Calculations on an orthorhombic (Pca2_1) Hf0.5Zr0.5O2(001) ferroelectric capacitor with Mo(110) electrodes at zero bias (8 cation planes thick, ordered alloy, bcc Mo strained to fit the film, abrupt single-domain model, polarization counted from cubic fluorite, with Mg in place of all the outermost cations and 1 O removed for each outermost cation at its top interface, at the top electrode) with PBEsol with a finer k-mesh on r2SCAN+rVV10 geometries (remark: the same calculation in r2SCAN+rVV10 missed its lab check; includes any change in the interface's bonding) yield a change in electron Schottky barrier height on polarization reversal (P away from minus toward the electrode) of 0.17 eV.